DFT results

Within LAK on r2SCAN geometries, an O atom (bonded to 1 Ga and 2 Zn; 2.56 Å from the defect) at interstitial H (charge +1; as a hydroxyl; nearest metals Zn at 2.3 Å, Zn at 2.5 Å, Zn at 2.5 Å, In at 2.6 Å and Ga at 2.7 Å) in amorphous In-Ga-Zn-O (In:Ga:Zn = 1:1:4) (remark: such values missed their lab check; a learned potential made the glass) is found to have an electric quadrupole coupling constant C_Q of the O-17 nucleus of 4.95 MHz.
Within PBEsol on HSE06 geometries, the (N_O + C_O) complex in α-Al2O3 (q = +1, S = 1, approximate C1 symmetry) (remark: such values missed their lab check; the ground state is unsure; not corrected for spin contamination; values under 150 MHz may be the supercell's) is found to have a spin-spin dipolar zero-field splitting parameter D of 11592 MHz and an absolute value of the rhombic ZFS parameter E (spin-spin part) of 77 MHz.
loss of a C atom from COH* to the Ru(0001) surface, leaving OH* + C* was studied in harmonic transition-state theory on r2SCAN+rVV10//rev-vdW-DF2 (remark: the same calculation in rev-vdW-DF2 missed its lab check on barriers), where its log10 of the rate constant of the forward reaction in s⁻¹ at 200 °C equals 0.6, its log10 of the rate constant of the forward reaction in s⁻¹ at 300 °C equals 2.7, its log10 of the rate constant of the forward reaction in s⁻¹ at 400 °C equals 4.1 and its log10 of the reverse rate coefficient in s⁻¹ per surface site at 300 °C, for unit coverages of the reacting species equals -0.8.
A Zn atom (bonded to 3 O and 1 H; to 4 O without the defect; 2.20 Å from the defect) at an O vacancy holding two H (charge 0; as two H on metals; the missing O was bonded to 2 In and 2 Zn; nearest metals Zn at 2.0 Å, In at 2.1 Å, In at 2.2 Å, Zn at 2.5 Å and Zn at 3.4 Å) in amorphous In-Ga-Zn oxide (In:Ga:Zn = 2:1:1) was studied in r2SCAN (remark: such values missed their lab check; a learned potential made the glass), where its electric quadrupole interaction constant C_Q(⁶⁷Zn) equals 53.5 MHz and its electric field gradient asymmetry parameter equals 0.17.
Mo(cyclo[CCHCHCHCH])CpCl2 adsorbed on Mo(110) was studied in RPBE//rev-vdW-DF2 (remark: the same calculation in rev-vdW-DF2 missed its lab check; some starts fell apart, so it may be short-lived), where its ΔEf [Mo(s), CH4(g), HCl(g), H2(g) reference] equals 9.09 eV.
the gas-phase reaction BH2(NHtBu) → BH + tBuNH2 was studied in CCSD(T)//PBE0-D3(BJ) (remark: not checked against measurements), where its ΔH(298 K) of reaction equals 480.1 kJ/mol.
Be_Ga in GaAl7N8 (space group Cm, No. 8) (ordered alloy) was studied in r2SCAN with HSE06 band edges + a polaron self-interaction correction (remark: such peaks were too low in GaN; this method missed its lab check on levels), where its peak emission energy Eem for electron capture at charge 0 (if radiative) equals 2.89 eV.
Within r2SCAN, the symmetric tilt grain boundary (3 3 10)[1-10] of C11b-type MoSi2 is found to have a min. Mo-Mo interatomic distance, d_min of 2.95 angstrom, a minimum Mo-Si distance of 2.42 angstrom and a min. Si-Si interatomic distance, d_min of 2.30 angstrom.
Within HSE06, wurtzite-type AlN with calcium substituted on 4.17% and silicon on 4.17% of the cation sites (zero pressure, one Al44Ca2Si2N48 SQS) (remark: not checked against measurements) is found to have a lattice parameter a of 3.124 angstrom and a cell parameter c of 4.995 angstrom.
N on O's site in amorphous In-Zn oxide (In:Zn = 1:5) (at an O site originally bonded to Zn at 1.94 Å, Zn at 1.94 Å, Zn at 2.03 Å, Zn at 2.14 Å) was studied in HSE06 (relaxed in HSE06) (remark: a learned potential made the glass; not checked against measurements, and a related check on crystals missed; one site in one model), where its transition level (-/+) above Ev equals 1.36 eV.
Within PBE0-D3(BJ)//ωB97X-D3(BJ), the dissociative attachment process e + CH2FCH2 → F⁻ + C2H4 in the gas phase (parent molecule: 2-fluoroethyl radical) (remark: not checked against measurements) is found to have a 0 K thermochemical limit for the reaction of -1.07 eV.
Within PBE0-D3(BJ)//ωB97X-D3(BJ), the AlH3⁺ + CO + 2e⁻ channel in electron ionization of gas-phase AlH3(CO) (remark: not checked against measurements) is found to have a 0 K thermochemical limit for the reaction of 10.75 eV.